Computed values

We ran SevenNet-0 (machine-learned potential) on Mo3W2Al (Pm) and found that its polycrystalline transverse sound velocity is 1.321 km/s and its Debye temperature derived from elastic moduli is 178.5 K.